DFT results

1. AgAlSnSe4 (silver aluminum tin selenide) (No. 82): HSE lattice constant a 6.014 Å, unit cell dimension c 10.72 Å, ρ 4.879 g/cc, ⟨d_NN⟩ 2.461 Å
2. LaIn2O4 (Cmcm): HSE average DOS within approximately ±0.4 eV of the Fermi level 0.169 states/eV per atom
3. Mo2Re2S7Se (No. 156), at 0.5 GPa: HSE06+D3(BJ) theoretical electronic band gap 0.00 eV
4. Hf2SnS4Te2 (No. 156), -2.4% biaxial strain in the (0001) plane: rev-vdW-DF2 mean atomic volume 24.6 Å³ per atom
5. In4N2PAs (Pmm2): r²SCAN mean atomic volume 20.8 Å³ per atom
6. Fe2PbSi (iron lead silicide) (No. 123): PBEsol+DMFT theoretical electronic band gap 0.00 eV
7. CoNi5 intermetallic (No. 189), -1% biaxial strain in the (0001) plane: CHGNet 0.3.0 (machine-learned potential) mean atomic volume 10.6 Å³ per atom
8. O1-NiO2 (P-3m1), -3% uniaxial strain along [0001]: HSE06+D3 mean atomic volume 9.8 Å³ per atom
9. CdAlSbSe (R3m): r²SCAN m_e* 0.12 mₑ
10. C6H5PO3 (No. 11), at 1 GPa: r²SCAN0 theoretical E_g^dir 4.432 eV
11. Pt3Ag5 (P4/mmm): GGA-PBEsol (remark: without LO-TO splitting) highest Γ-point phonon frequency 185 1/cm
12. CsVBr6 (cesium vanadium bromide) (No. 216): HSEsol theoretical electronic band gap 1.43 eV